Calculated properties

compound; system; theory; remark; result
β-Si3N4(0001), surface coverage 6.0 NH2 nm⁻² and 6.0 NH nm⁻²; "reaction N-H* + N-Si(SiCl3)Cl2* → (N)2Si(SiCl3)Cl* + HCl (later ligand exchange; following N-H* + Si2Cl6 → N-Si(SiCl3)Cl2* + HCl; the grafted Si is bonded to one NH of the surface; SiCl3 = trichlorosilyl), 1.50 nm² surface cell"; ωB97M-V//r2SCAN+rVV10 with a CCSD(T) cluster correction; "r2SCAN+rVV10 missed its lab check on barriers; may be largely strain; the saddle may be that of another motion"; ΔE‡ (largest minimum-to-saddle-point energy rise) 1.56 eV
Si0.5Ge0.5(100), with OH on each dimer's Si and H on its Ge, on alternate sides of the row; "band of the Si-O stretch of O bonded to Mo and Si (mixed with the Mo-O stretch of O bonded to Mo and Si; bend of GeH bonded to three Si; one mode per cell) at the reacting site after the step O-H* + MoO2Cl2 → O-MoO2Cl* + HCl, cell area 1.2 nm²"; rev-vdW-DF2; "not checked against measurements; one random arrangement of the alloy; the product may have lower forms"; IR intensity per cell with the field normal to the surface 0.1 km/mol